wurtzite gallium arsenide
functional: derived from the RPA on a second structure type (on r2SCAN's orbitals)
abs(ΔE_RPA) relative to the B1 phase: 395 meV atom⁻¹